Simulation summary

| Formula | System | Method | Remark | Result |
|---|---|---|---|---|
| amorphous InGaZnO₄ cooled from the melt at 3 K/ps | O atom (bonded to 1 Ga and 2 Zn; 3.26 Å from the defect) at an O vacancy (charge +2; the missing O was bonded to 2 In, 1 Ga and 1 Zn; nearest metals In at 2.4 Å, In at 2.5 Å, Zn at 2.5 Å, Ga at 2.9 Å and Ga at 3.4 Å) | HSE06 on r2SCAN geometries | such values missed their lab check; a learned potential made the glass | quadrupole coupling C_Q of ¹⁷O 5.31 MHz |
| α-quartz SiO₂ | complex formed by a Hf-for-Si substitution and an interstitial H atom, net magnetization 1 μB (q = 0), 0 μB (q = -1), metastable geometry for q = -1 | r2SCAN | one charge is never the lowest (negative U); one vibration describes it poorly; such values missed their lab check | Huang Rhys factor (charge 0, from the geometry of charge -1) 76; effective phonon energy (charge 0, along the 0/-1 configuration coordinate) 21 meV; Huang Rhys factor (charge -1, from the geometry of charge 0) 73; effective phonon energy (charge -1, along the 0/-1 configuration coordinate) 24 meV; emission width at 0 K (electron capture at charge 0) 0.58 eV; emission width at 0 K (hole capture at charge -1) 0.58 eV |
| wurtzite-structure ZnO with an overall cation-site Mg fraction of 50% and the dopants placed only in every other basal plane | unstrained Zn₂₄Mg₂₄O₄₈ supercell | HSE06 | not checked against measurements | lattice constant a 3.265 Å; lattice constant c 5.141 Å |
| CH3C(CH2)CH2 adsorbed on Al-terminated RuAl(100) | - | r2SCAN+rVV10//rev-vdW-DF2 | the same calculation in rev-vdW-DF2 missed its lab check | formation energy (against CH4(g) and H2(g)) 2.89 eV |
| gas-phase reaction CoCp2 + H2O → CoCp(OH) + CpH | - | r2SCAN-D4//PBE0-D3(BJ) | not checked against measurements; a ground state's spin is unsure | reaction enthalpy at 298 K 133.0 kJ/mol |
| bare MgO(100) | surface Mg atom (bonded to 3 O, and to F of the adsorbate; 0.6 Å above the adsorbate-free surface's top heavy atom) beside reacted F2 (split into 2 × F (on Mg)), coverage 0.71 per nm² | PBEsol ΔSCF on r2SCAN+rVV10 geometries | its lab check passed, but had no case like this; its calibration, in a metal, may not carry over; other products may be lower | core-level Mg 2p3/2 binding energy (from the vacuum level of the adsorbate-free surface, calibrated to one measured line) 54.21 eV |
| bare Mo(110) | MoO2Cl2 adsorbed on a full inhibitor layer of diethyl sulfide (bound by Et2S → C2H5S* + C2H5*; 2.6 per nm²), less one molecule per cell,, 1.54 nm² cell | transition-state theory on rev-vdW-DF2//r2SCAN+rVV10 | not checked against measurements; the reference layer relaxed to a lower form; with estimated vibrations | Arrhenius activation energy of molecular desorption (400 °C) 3.95 eV; log10 of the rate constant of molecular desorption in s⁻¹ (250 °C) -19.9; log10 of the rate constant of molecular desorption in s⁻¹ (400 °C) -11.4; log10 of the rate constant of molecular desorption in s⁻¹ (550 °C) -6.0 |
| Zn+Zr co-substituted AlN in the zinc blende structure (cation site fractions: Zn 4.17%, Zr 4.17%) | zero external stress, random alloy modelled by one Al₄₄Zn₂Zr₂N₄₈ SQS | HSE06 on r2SCAN+rVV10 geometries | this method missed its lab check | computed band gap (counting any defect levels) 3.18 eV |